Formula  Symmetry  System  Method  Remark  Result
Ni5Au  P4/mmm  -  optB88-vdW  -  E$_{form}$ 0.1 eV atom⁻¹
Cd3 Hg1 Se6 Zn2  P3m1, #156  -  Stillinger-Weber (force field)  -  G$_H$ 27.17 GPa; Hill-averaged Young's modulus 70.42 GPa; C$_{11}$ 103.6 GPa; C$_{12}$ 41.55 GPa; C$_{13}$ 34.28 GPa; C$_{33}$ 91.83 GPa
C1 Mo2 Zr1  Cmmm, #65  -  vdW-DF-cx  doubtful: it includes the strain energy of another functional's geometry  E$_{form}$ -0.2 eV atom⁻¹
tetragonal BaO$_2$  I4/mmm, #139  -  DSH  -  calculated min. direct gap 5.473 eV
As2 S1 Te2  R$\bar{3}$m, #166  under 1 GPa  r²SCAN+D3(BJ)  without LO-TO splitting  highest-frequency Γ mode without LO–TO splitting 237 1/cm
Ca1 Se3 Sr2  P$\bar{3}$m1, #164  -  SOGGA  -  average electron effective mass 0.36 m₀
Si7 Sn1  P$\bar{4}$m2, #115  -1.2% equibiaxial strain in (001)  HSE06 hybrid DFT  -  calculated bandgap 0.8 eV
B1 Ca2 Co2 Si1  Immm, #71  -1% equibiaxial strain in (100)  PET-OMAD-S (machine-learned potential)  -  strain energy E$_s$ 1.413 meV/atom; direction-averaged in-plane stress σ$_{ip}$ (positive for tension) -1.300 GPa
Cd1 Mg2 S4 Zn1  R3m, #160  -  PET-MAD-S 1.6 (machine-learned potential)  without LO-TO splitting  highest-frequency Γ mode without LO–TO splitting 376 1/cm
TaWS3Te  P3m1  +1% uniaxial strain along [1-100]  r²SCAN+D3(BJ)  -  average DOS within approximately ±0.2 eV of the Fermi level 0.426 states/eV per atom; strain energy E$_s$ 1.214 meV/atom; stress along the uniaxial loading direction (positive for tension) 1.875 GPa
Au6 Pd1 Zn1  I4/mmm, #139  -  MS0  -  E$_{form}$ -0.1 eV atom⁻¹
Ba1 O10 Si2 Sr5  Fmm2, #42  -  r2SCAN meta-GGA  -  a-axis length 9.825 angstrom; unit-cell edge length b 10.85 angstrom; unit-cell edge length c 9.956 angstrom; crystallographic density D$_x$ 4.954 g/cc; mean nearest-neighbour distance 2.045 angstrom; shortest Si–X distance (X in the first shell) 1.626 angstrom